Simulation summary

monoclinic ordered Si<sub>1.5</sub>Sn<sub>0.5</sub>C [Cm] | DFT-r2SCAN | V/N 16 Å3/atom
rhombohedral ordered In<sub>0.5</sub>Al<sub>0.5</sub>P<sub>0.5</sub>Sb<sub>0.5</sub> [R3m] | DFT-PBEsol | V/N 27 Å3/atom
monoclinic ordered Ta<sub>5</sub>Mo<sub>0.5</sub>W<sub>0.5</sub> [C2/m] | PET-MAD-S 1.6 (machine-learned potential) | V/N 18 Å3/atom
rhombohedral ordered AsSbS<sub>1.5</sub>Se<sub>1.5</sub> [R3m] | rVV10 | formation energy from the elements -0.2 eV atom⁻¹
Ta4As5P3 [P1] | DFT-r2SCAN | mean P–neighbor distance (5 nearest neighbors) 2.614 angstrom
tetragonal PtS [P4<sub>2</sub>/m], biaxial ε<sub>∥</sub> = -0.75%, (001) plane | SevenNet-l3i5 (machine-learned potential) | E<sub>strain</sub> 1.041 meV per atom | direction-averaged in-plane stress σ<sub>ip</sub> (positive for tension) -1.302 GPa
LaRhP [I41md] | PBEsol+SOC | calculated E<sub>g</sub> 0.0 eV; vs experiment: band gap = 0 eV (a metal, no gap)
monoclinic ordered CuAlS<sub>0.5</sub>Se<sub>1.5</sub> [C2] | rSCAN | V/N 21 Å3/atom
Mg4SSe3 [Cm] | DFT-PBEsol | V/N 25 Å3/atom
tetragonal NiRu<sub>2</sub>Sc<sub>3</sub> [P4/mmm] | DFT-r2SCAN | a 3.204 angstrom | c 9.393 angstrom | D<sub>calc</sub> 6.815 g/cm^3 | mean distance to the closest neighbouring atom 2.734 angstrom | mean Ru–neighbor distance (14 nearest neighbors) 2.939 angstrom
MgHfO3 [R-3] | r²SCANh | calculated E<sub>g</sub> 6.5 eV
trigonal PdAg [P3m1] | DFT-r2SCAN | D<sub>calc</sub> 11.13 g/cm^3 | mean distance to the closest neighbouring atom 2.804 angstrom | a 2.820 angstrom | c 9.283 angstrom | average distance from the Ag site to its 12 nearest neighbors 2.843 angstrom
hexagonal RuZr<sub>2</sub>HfN<sub>4</sub> [P-6m2] | DFT (LDA) | density of states N(E) averaged over approximately E<sub>F</sub> ± 0.2 eV 0.534 states/eV per atom
monoclinic MnMg<sub>2</sub>I<sub>6</sub> [C2/m] | DFT-HSE06 | largest on-site spin moment 4.696 μB
orthorhombic Ti<sub>2</sub>HfSiO<sub>8</sub> [Imm2] | DSH | calculated E<sub>g</sub> 4.2 eV
rhombohedral ordered In<sub>0.5</sub>Ga<sub>1.5</sub>O<sub>3</sub> [R-3] | DFT-r2SCAN | D<sub>calc</sub> 6.368 g/cm^3 | mean distance to the closest neighbouring atom 1.939 angstrom | a 5.200 angstrom | c 14.03 angstrom | average distance from the Ga site to its 6 nearest neighbors 2.023 angstrom
AgTlTe [Pnma], -0.8% biaxial strain in the (001) plane | r²SCAN+rVV10 | calculated E<sub>g</sub> 0.9 eV
cubic WV<sub>4</sub>Zr [F-43m], at 6 GPa | DFT-HSE06 | density of states N(E) averaged over approximately E<sub>F</sub> ± 0.2 eV 1.040 states/eV per atom
hexagonal Zn<sub>6</sub>ZrMg<sub>2</sub> [P6/mmm] | DFT-PBEsol | formation energy from the elements -0.2 eV atom⁻¹
K2MgGeSe4 [I-42m], +2.4% biaxial strain in the (110) plane | RS-DDH | calculated lowest direct bandgap 3.467 eV
monoclinic ordered In<sub>0.2</sub>Sc<sub>0.2</sub>Ga<sub>0.2</sub>Al<sub>0.4</sub>N [Cm] | DFT (LDA) (remark: doubtful: it includes the strain energy of another functional's geometry) | energy of mixing ΔE<sub>mix</sub> (reference states: InGa<sub>2</sub>Al<sub>2</sub>N<sub>5</sub> and InSc<sub>2</sub>Al<sub>2</sub>N<sub>5</sub>, both in space group Imm2) 14.20 meV per atom
orthorhombic NbMoVC<sub>3</sub> [Imm2] | PET-OMat-S (machine-learned potential) | formation energy from the elements -0.3 eV atom⁻¹
trigonal GeV<sub>2</sub>S<sub>4</sub>Se<sub>2</sub> [P-3m1] | rVV10 | incompressibility 39 GPa
LiZrPdAl [F-43m] | DFT-PBEsol | incompressibility 123 GPa